MACE-MPA-0 (machine-learned potential) run on Ta2NbCo6Ga3 (Immm) finished: transverse speed of sound in a polycrystal = 2.300 km/s, elastic Debye temperature = 328.7 K
PET-OMAD-S (machine-learned potential) run on Sn₃Ge₃SeS₃Te₂ (Cm, No. 8) finished: transverse speed of sound in a polycrystal = 1.790 km/s, elastic Debye temperature = 204.7 K
PET-OMat-S (machine-learned potential) run on ordered In₁.₅Ga₀.₅S₂Te (P1, No. 1) finished: transverse speed of sound in a polycrystal = 1.639 km/s, elastic Debye temperature = 171.9 K
PBEsol run on BeCd3TeSe3 (R3m) finished: transverse speed of sound in a polycrystal = 1.873 km/s, elastic Debye temperature = 210.6 K
PET-OMat-S (machine-learned potential) run on Ir2AgAuSn8 (I4/mmm) finished: transverse speed of sound in a polycrystal = 1.244 km/s, elastic Debye temperature = 145.5 K
PET-OMat-S (machine-learned potential) run on Ni3Au3Pd2 (C222) finished: transverse speed of sound in a polycrystal = 1.555 km/s, elastic Debye temperature = 214.1 K
PET-OMat-S (machine-learned potential) run on Ca₂Pd₂CoNiP₄ (C222, No. 21) finished: transverse speed of sound in a polycrystal = 3.098 km/s, elastic Debye temperature = 411.3 K
PBEsol run on ordered Sr₀.₅Ca₀.₅AuP (Imm2, No. 44) finished: transverse speed of sound in a polycrystal = 2.239 km/s, elastic Debye temperature = 267.6 K
PET-OMat-S (machine-learned potential) run on ordered Ba₀.₅Sr₀.₅MgZn₂Ge₂ (C2/m, No. 12) finished: transverse speed of sound in a polycrystal = 1.544 km/s, elastic Debye temperature = 185.5 K
PBEsol run on Cd₃SbClI₂ (Pm, No. 6) finished: transverse speed of sound in a polycrystal = 1.122 km/s, elastic Debye temperature = 112.1 K
Stillinger-Weber (force field) run on ordered Hg₀.₇₅Zn₀.₂₅Se₀.₂₅S₀.₅Te₀.₂₅ (Cm, No. 8) finished: transverse speed of sound in a polycrystal = 1.742 km/s, elastic Debye temperature = 195.2 K
PBEsol run on PdPt₃Ag₂S₆ (palladium platinum silver sulfide) (C2/m, No. 12) finished: transverse speed of sound in a polycrystal = 1.670 km/s, elastic Debye temperature = 213.8 K
PET-OMat-S+D3(BJ) (machine-learned potential) run on SrCaMgAsP (Cmc21) finished: transverse speed of sound in a polycrystal = 3.129 km/s, elastic Debye temperature = 353.9 K
PBEsol run on BaAuO4 (P-1) (remark: doubtful: it relaxed to a cell whose proportions differ from the given one's by over 8%) finished: transverse speed of sound in a polycrystal = 1.575 km/s, elastic Debye temperature = 209.9 K
PBEsol run on In2AlBSb4 (Amm2) finished: transverse speed of sound in a polycrystal = 2.175 km/s, elastic Debye temperature = 236.2 K
LDA run on ordered Cd₀.₅Hg₀.₂₅Zn₀.₂₅Te (Pmm2, No. 25) finished: transverse speed of sound in a polycrystal = 1.626 km/s, elastic Debye temperature = 171.2 K